GeBiSbTe4 in #119
functional: r2SCAN
E_form: 0.0 eV/atom

Cd2Mg5O7 in #12
functional: PBEsol
E_form: -2.2 eV/atom

PtTeSe in #156
functional: r2SCAN+rVV10
remark: doubtful: it includes the strain energy of another functional's geometry
E_form: -0.4 eV/atom

Mn3Ca2Ba2HgO8 in #123
functional: LDA
E_form: -2.5 eV/atom

ordered Hf0.5Zr0.5C in #166
functional: r2SCAN
remark: doubtful: it includes the strain energy of another functional's geometry
E_form: -1.1 eV/atom

CuSrBaO3 in #44
functional: SevenNet-l3i5 (machine-learned potential)
E_form: -2.0 eV/atom

OsK2Cl5Br in #107
functional: PBE
E_form: -1.2 eV/atom

CdHg4Te5 in I-4m2
functional: SCAN
remark: doubtful: it includes the strain energy of another functional's geometry
E_form: -0.2 eV/atom